Calculated properties

Within DFT-r2SCAN, Ba₃Mg₂In₇ [C2/m, #12] is found to have a density of states within about 0.4 eV of the Fermi energy of 0.431 states/eV per atom.